First-principles data

Task: estimate the PBEsol on HSE06 geometries result for Ag_Si in 3C-SiC (3C polytype, charge +1, spin 1, about C3v symmetry, nucleus: C with 3 Si at 1.85 to 1.88 Å and 1 Ag at 2.13 Å, with the most spin, mean of 3 alike).
Answer: isotropic HFCC for ¹³C 12.7 MHz, b(¹³C) (where A∥ = a + 2b) 14.4 MHz and integrated spin magnetization in the atom's Voronoi volume 0.326 electrons